Calculated properties

hydroxylated monoclinic HfO2(001), with 7.6 bridging OH per nm², then modified (OH replaced by F: 0.9 per nm²), recoil ejection of Hf from the surface, kick along the outward normal to the Hf atom, which has 5 Hf-O and 1 Hf-F bonds to the surface and lies 1.75 Å below the highest atom, 1.06 nm² cell at 0 K, one trajectory after a recoil of 17.22 eV by r2SCAN molecular dynamics (remark: may be off, as the trajectory didn't conserve energy well) -> polar emission angle of HfFO(OH) on clearing the surface 19 degrees, lateral kinetic energy of HfFO(OH) as it clears the surface 0.21 eV, rotational and vibrational kinetic energy of HfFO(OH) on leaving the surface 1.92 eV, slab kinetic energy as HfFO(OH) clears the surface 2.34 eV, max. displacement in the slab as the HfFO(OH) group gets clear 2.28 Å